DFT results

| Compound | Symmetry | Case | Method | Remark | Result |
|---|---|---|---|---|---|
| HF2⁻ attack on an Y(OH)2(H2O)-OY(OH)2(H2O) cluster representing Y2O3 with Y–O bond rupture in aqueous medium | - | pathway other than the lowest located, new ligand first coordinates at the metal center, 3 additional waters treated explicitly, 1 molar etchant | ωB97M-V/C-PCM//B3LYP-D4 | this method missed its lab check; the metal has fewer neighbors than in many solids, so may react far more easily than its film; the metal may hold too few waters; ωB97M-V's barriers on metals are below measured ones; forms with a further bridge, which can be much lower, were left out | Gibbs energy barrier at 25 °C (largest rise from the reactants or any minimum reached first) 66.5 kJ/mol |
| cubic titanium carbide | Fm-3m | random distribution of Si on the Ti sublattice, 12.0 defects per 100 lattice sites, i.e. 24% of the Ti sublattice, static lattice, directionally averaged | PBEsol + Kubo-Greenwood | not checked against measurements; the extrapolation to zero broadening is over 20% unsure; may be somewhat high, as the method gives the perfect crystal a resistivity too | residual resistivity 43.3 μΩ cm; residual resistivity per defect concentration 3.6 μΩ cm per % of sites |
| subsurface hydrogen occupying an interstitial position in Al-terminated theta-CuAl2(001) | - | H adlayer at 9.6 at./nm² (7 at./cell), most weakly held atom buried at its energetically preferred site no more than 2.15 Å down, rest of the layer still on the surface | rev-vdW-DF2 | - | height of H above the clean surface's top atoms -1.57 Å; distance from H to the nearest Al 1.70 Å; distance from H to the nearest other H of the layer 2.35 Å; Bader charge of H -0.91 e |
| ionizing collision of an electron with a free CBrI molecule producing CI + Br⁺ + 2e | - | - | PBE0-D3(BJ)//ωB97X-D3(BJ) | - | thermochemical threshold energy at 0 K 14.53 eV |
| tetragonal molybdenum disilicide | I4/mmm | C11b crystal, one-dimensional strain along the normal to (001), laterally clamped | r2SCAN | past the first instability in r2SCAN | stiffness of the softest long-wavelength acoustic wave (at 12% tensile strain) 72.5 GPa; stiffness of the softest long-wavelength acoustic wave (at 15% tensile strain) 35.9 GPa |
| carbon–barium neutral-atom pair in isolation | - | lowest electronic state identified | scalar-relativistic r²SCAN | - | highest occupied orbital energy (0.45 Å apart) -3.30 eV; highest occupied orbital energy (0.5 Å apart) -3.14 eV; highest occupied orbital energy (0.6 Å apart) -2.92 eV; highest occupied orbital energy (0.7 Å apart) -2.56 eV; highest occupied orbital energy (0.8 Å apart) -3.61 eV; highest occupied orbital energy (0.9 Å apart) -4.63 eV |
| otherwise clean GaN(11-20) surface | - | reaction NH3(g) + C2H5* → NH2* + C2H6(g) (exchange with a surface group; the molecule's H atom bonds to the surface group's C atom, and the rest of the molecule stays on the surface) at a surface Ga atom, H on an adjacent N, 1.14 nm² surface cell | r²SCAN+rVV10 | not checked against measurements | adsorption energy before reaction (negative if bound) -1.46 eV; reaction energy (from the separated reactants to the separated products) -0.51 eV; reaction energy (from the separated reactants to the adsorbed products, before desorption) -0.90 eV; desorption energy of the gaseous product 0.39 eV |
| Mg impurity replacing Zr at the 180° DW on (010) in the polar o-phase (Pca2_1) of ZrO2 | - | tetragonal order parameter of opposite sign on the two sides, polar layers in registry, local Pbca stacking, charge q = -2, defect at (0, 0, 0) referred to the nonpolar parent cell, 54 Å² of wall per defect, wall moves by O shifting across the cation plane | PBEsol on r²SCAN+rVV10 geometries | not checked against measurements | barrier for the same area of wall without the defect 0.650 eV |
| Ga2O3 (amorphous) | - | Ga atom (neighbours O at 1.84, 1.84, 1.86 and 1.90 Å; nearest metal Ga at 3.16 Å; 4.13 Å from the defect) at an O vacancy (charge +1; the missing O was bonded to 4 Ga; nearest metals Ga at 1.7 Å, Ga at 2.1 Å, Ga at 2.2 Å, Ga at 2.3 Å and Ga at 3.3 Å) | r2SCAN | not checked against measurements; a learned potential made the glass; this method's Ga and In couplings were 30 to 70% too small in two measured radicals; the isotropic part lacks core polarization; this form is never the stable one in HSE06 | isotropic ⁶⁹Ga hyperfine coupling 119 MHz; principal ⁶⁹Ga hyperfine value (smallest in size) 115 MHz; principal ⁶⁹Ga hyperfine value (middle in size) 116 MHz; principal ⁶⁹Ga hyperfine value (largest in size) 127 MHz |
| free-standing (10-10) film of 4 cation layers cut from hexagonal (P-3m1) La2O3 | - | indices defined for lattice constants 3.9, 3.9, 6.1 Å, nothing adsorbed | HSE06 on r²SCAN+rVV10 geometries | not checked against measurements; it may have no barrier to the lower form; only metastable; the k-mesh can miss a band edge | electron affinity (from the bulk band edge, face with the higher vacuum level) 0.85 eV; electron affinity (from the bulk band edge, face with the lower vacuum level) 0.82 eV |
| bare (0001)-oriented ruthenium surface | - | C atom (bonded to H and 2 C; one of 2 alike) of intact adsorbed PhSH, at a coverage of 0.99/nm² | r²SCAN on r²SCAN+rVV10 geometries | at best metastable, as a reacted form is lower | Bader charge of C (ground state) -0.17 e; Bader charge of C (with the core hole, counting its charge) -1.21 e; adsorbate's gain of Bader electrons with the core hole (which overstates the charge transfer) 0.86; range of the initial-state C 1s shifts over the like atoms (highest less lowest) 0.28 eV |
| gaseous Ti(C5Me5)(OMe)3 | - | name: trimethoxo(pentamethylcyclopentadienyl)titanium | ωB97X-D3(BJ) | - | Hirshfeld charge on the Ti atom 0.49 e; Hirshfeld charge on the pentamethylcyclopentadienyl ligand 0.07 e; least positive Hirshfeld charge on one methoxo ligand -0.20 e; most positive Hirshfeld charge on one methoxo ligand -0.17 e |
| freestanding Hf0.5Zr0.5O2 membrane with (011) faces and 8 cation layers, derived from the polar oIII polymorph (Pca2_1) | - | polar axis c, Hf and Zr in alternate planes, with 1 × (O²⁻ added on the positive face and O²⁻ taken off on the negative face) per 37 Å² cell | PBEsol on r²SCAN+rVV10 geometries | not checked against measurements | energy of the crystal that it was cut from relative to the bulk monoclinic (P21/c) phase 55.2 meV per cation |
| W (110), bare | - | reaction HfCp(NMe2)3 → C11H22HfN3* + H* (by C-H scission; HfCp(NMe2)3 = (cyclopentadienyl)tris(dimethylamido)hafnium) at a full inhibitor layer of acetic acid (bound by AcOH → C2H3O2* + ½ H2; 7.4 per nm²), cell footprint 1.48 nm² | rev-vdW-DF2//r²SCAN+rVV10 | not checked against measurements; from a constrained structure, not a true saddle; the inhibitors move aside, over an unknown barrier | transition-state energy (relative to the separated reactants) 3.95 eV; activation barrier (from the adsorbed state) 4.46 eV; shift of the transition-state energy by the inhibitor (inhibited less uninhibited surface, each at its best site) 6.61 eV |
| beta-silicon nitride | P63/m | point defect N_Si, charge +2, spin 1/2, about Cs symmetry, nucleus: Si with 4 N at 1.72 to 1.73 Å, 1.72 Å from the atom with the most spin, the lower in isotropic coupling's size of 2 such | DD-PBE0 on HSE06 geometries | - | net spin on the atom (in its Voronoi cell) 0.011 electrons |
| a-InGaZnO (In:Ga:Zn = 3:1:1) | - | O atom (neighbours In at 2.01 Å (which has 5 O), In at 2.08 Å (6 O), In at 2.16 Å (5 O); 2.69 Å from the defect) at an O vacancy (charge +2; the missing O was bonded to 2 In and 2 Zn; nearest metals Zn at 2.2 Å, In at 2.4 Å, In at 2.5 Å, Zn at 2.7 Å and Ga at 3.4 Å), spectrum broadened by 1 eV, photon energies calibrated using the experimental ZnO peak | r²SCAN with half a core hole | not checked against measurements; a learned potential made the glass | peak cross-section of the O K-edge absorption (1st of 4 peaks) 0.84 Mb; peak cross-section of the O K-edge absorption (2nd of 4 peaks) 0.98 Mb; peak cross-section of the O K-edge absorption (3rd of 4 peaks) 0.72 Mb; peak cross-section of the O K-edge absorption (4th of 4 peaks) 0.44 Mb |
| Co at the coincidence boundary between Ru (0001) and WC-prototype TaN (0001) terminated by N | - | minimum-energy site, areal solute density 1/1.01 nm⁻², commensurate 16:13 surface cells, θ = 13.9°, ε(TaN) = 2.2%, 2.2% | r2SCAN | an idealized interface, with no sites tried inside the TaN | shortest Co-N distance from the solute 2.10 Å; shortest Co-Ru distance from the solute 2.66 Å; shortest Co-Ta distance from the solute 2.88 Å; Bader charge of the Co solute 0.55 e; Hirshfeld magnetic moment of the Co solute 2.00 μB; Voronoi volume of the Co solute 12.7 Å³ |
| the gas-phase dissociative ionization e⁻ + ZnCl(dmae) → Zn(dmae) + Cl⁺ + 2 e⁻ | - | dmae: 2-dimethylaminoethoxo | B2GP-PLYP-D3(BJ)//ωB97X-D3(BJ) | not checked against measurements | thermochemical threshold energy at 0 K 17.55 eV |
| HfO2 (polar orthorhombic Pca2₁) doped with Sr on 3.12% of the cation sublattice and charge-balanced by vacancies on 1.56% of O sites | - | (111)-oriented film, ε = 0% (biaxial), one Hf31SrO63 special quasirandom structure, monodomain, x1 along the long cell axis, x3 along P referenced to fluorite | r2SCAN | not checked against measurements | elastic constant C11 368 GPa; elastic constant C22 390 GPa; elastic constant C33 389 GPa; elastic constant C23 126 GPa; elastic constant C13 108 GPa; elastic constant C12 139 GPa |
| reaction Ti(N(CH3)2)2(C2H5)Cl* → Ti(N(CH3)2)2Cl* + C2H5* on Al-terminated Al3Ti(110) | - | - | harmonic transition-state theory on RPBE//rev-vdW-DF2 | - | log10 of the forward rate constant in s⁻¹ (200 °C) 9.7; log10 of the forward rate constant in s⁻¹ (300 °C) 10.4; log10 of the forward rate constant in s⁻¹ (400 °C) 10.9; log10 of the backward rate constant in s⁻¹ (300 °C, per site at unit coverages) 1.2 |
| δ-ZnCl2(100) | - | vacancy left by removing a top Zn atom (originally bonded to 4 Cl) and 2 Cl, 1.82 nm² cell | ωB97M-V//r²SCAN+rVV10 | not checked against measurements | change in energy once the other metal atoms can change sites -0.75 eV |
| dissociative attachment process e + TaF(NH2) → F + Ta(NH2)⁻ in the gas phase | - | - | B2GP-PLYP-D3(BJ)//ωB97X-D3(BJ) | not checked against measurements; a ground state's spin is unsure; spin-contaminated | thermochemical threshold energy at 0 K 6.41 eV |
| gas-phase reaction PH2(nPr) → PH3 + propene | - | - | CCSD(T)//PBE0-D3(BJ) | not checked against measurements | reaction enthalpy at 298 K 86.9 kJ/mol |
| Ag at the Σ5 (310)[001] symmetric tilt grain boundary in fcc Rh | - | 1.09 solute atoms per nm² | r2SCAN | this method missed its lab check | segregation energy from its most stable site in bulk Rh (negative if bound) (most stable site) -0.75 eV |
| the reactant complex of the gas-phase protolysis ScCl3 + (CH3)3CNH2 → Sc((CH3)3CNH)Cl2 + HCl | - | singlet | PBE0-D3(BJ)//ωB97X-D3(BJ) | not checked against measurements | enthalpy at 298 K relative to the separated reactants -174.5 kJ/mol |
| CH3NCHC(CH2)O* dissociation to CH3NCC(CH2)O* + H* on Ni-terminated δ-Ni2Si(100) (cell axes ordered b < a < c) | - | - | harmonic transition-state theory on optB88-vdW//rev-vdW-DF2 | the same calculation in rev-vdW-DF2 missed its lab check on barriers | log10 of the forward rate constant in s⁻¹ (200 °C) 4.2; log10 of the forward rate constant in s⁻¹ (300 °C) 5.8; log10 of the forward rate constant in s⁻¹ (400 °C) 7.0; log10 of the backward rate constant in s⁻¹ (300 °C, per site at unit coverages) 11.1 |
| head-to-tail 90° domain wall on the (101) plane in Pca21 Hf0.75Zr0.25O2 | - | a twin that exchanges a and c, by the operation (c,-b,a), cations ordered with one Zr in each 12-atom cell | r²SCAN+rVV10 | not checked against measurements | wall energy 641.6 mJ/m²; barrier for the whole wall to move one step (with oxygen staying in its cation tetrahedron) 71.5 mJ/m²; field that removes the barrier for the whole wall to move at 0 K (with oxygen staying in its cation tetrahedron) 9.6 MV/cm; change in polarization across the wall (with oxygen staying in its cation tetrahedron) 75.0 μC/cm²; expansion across the wall 3 pm |
| H⁻ + TeCl⁺ ion-pair channel of gas-phase TeHCl under electron impact | - | - | PBE0-D3(BJ)//ωB97X-D3(BJ) | not checked against measurements | thermochemical threshold energy at 0 K 10.75 eV |
| gas-phase ion-pair formation e⁻ + LaH(NHMe)2 → La(NHMe)2⁺ (rearranged) + H⁻ + e⁻ | - | - | B2GP-PLYP-D3(BJ)//ωB97X-D3(BJ) | not checked against measurements | thermochemical threshold energy at 0 K 6.95 eV |
| gaseous 4-NCC6H4NH2 | - | name: 4-aminobenzonitrile | CCSD(T)//ωB97X-D3(BJ) | more diffuse functions might bind the anion more; the ion is at best metastable; a dipole-bound anion wouldn't show in this basis | adiabatic electron affinity -0.25 eV |
| CHCC on the (0001) surface of cobalt | - | - | r²SCAN+rVV10//rev-vdW-DF2 | the same calculation in rev-vdW-DF2 missed its lab check | formation energy (against CH4(g) and H2(g)) 4.90 eV |
| Ca/Ti co-substituted GaN in the layered hexagonal phase, kept flat, with cation-site fractions of 12.5% and 12.5%, respectively | - | fully relaxed, single Ga36Ca6Ti6N48 SQS | r²SCAN+rVV10 | - | volume per cation site 23.33 Å³; c/a ratio 1.354 |